DFT results

formula  symmetry  theory  c13 [GPa]  c33 [GPa]  c44 [GPa]  polycrystalline Poisson's ratio ν (Hill average)  aggregate compressional wave velocity V_P [km/s]  aggregate shear-wave velocity V_S [km/s]
rhombohedral SrGeF6 (strontium hexafluorogermanate)  R-3m, No. 166  SOGGA  37.92  141.1  26.33  0.340  4.523  2.227